According to DFT-LDA, intermetallic In2SnPb in No. 119 (+2% strain along the [010] axis, no transverse cell relaxation) (remark: doubtful) has a mean Fermi velocity of 10.01 10⁵ m/s.